Computed values

With transition-state theory on r²SCAN+rVV10 (no better than guessing on published processes), we obtain for the initial uptake of HfI4 after the inhibitor acetylacetone (enol) (100 Pa; a full layer wherever it stays) on clean Ru(0001) vs. amorphous HfO2 with 6.7 OH/nm² (under 10 Pa of precursor) (remark: this method missed its lab check on sticking probabilities; first steps on ideal surfaces, not a film's selectivity; one patch of a glass that a learned potential made; this approach missed its lab check on selectivity; uptake on HfO2 is rough; uptake on Ru(0001) is rough) a log10 uptake rate on Ru(0001) minus log10 uptake rate on HfO2 at 150 °C of 13.0, a log10 uptake rate on Ru(0001) minus log10 uptake rate on HfO2 at 250 °C of 11.6 and a log10 uptake rate on Ru(0001) minus log10 uptake rate on HfO2 at 350 °C of 9.9.